Simulation summary

r2SCAN meta-GGA run on H_i near SiO₂ on polar-face 4H-SiC (model 3), 0.1 Å into the amorphous SiO2 from interface 2, the C face, (000-1), of 4H-SiC against SiO2, bonded to 1 C at charge +1, bonded to 1 Si at charge -1 (remark: one site in one model; its depth differs with its charge; the same calculation in HSE06 missed its lab check) finished: ε(+1/-1) − E_VBM, 4H-SiC = 1.83 eV